DFT results

formula	symmetry	system	method	E_strain [meV/atom]	average in-plane stress (tensile positive) [GPa]
Ga₂Al₃As₅	I4̄m2, No. 119	-1.6% biaxial strain in the (001) plane	CHGNet 0.3.0 (machine-learned potential)	0.904	-0.389